DFT results

crystal & case & method & remark & result \\
\hline
GaP & oxygen–vacancy complex (O_P–V_Ga), lowest formation energy configuration for each q & HSE06 hybrid DFT & it may have changed its form; not checked against measurements & defect level (-1/-2) above Ev with -2% biaxial strain in the (001) plane, in the energetically preferred orientation 0.824 eV \\
Si & nitrogen–tin complex (N_Si–Sn_Si), lowest formation energy configuration for each q & HSE06 hybrid DFT & it may have changed its form & defect level (0/-1) above Ev with -2% biaxial strain in the (001) plane, in the energetically preferred orientation 0.732 eV \\
InP & vacancy–hydrogen complex (V_P–Hᵢ), lowest formation energy configuration for each q & HSE06 hybrid DFT & it may have changed its form & defect level (+2/0) above Ev with -2% biaxial strain in the (001) plane, in the energetically preferred orientation 0.471 eV \\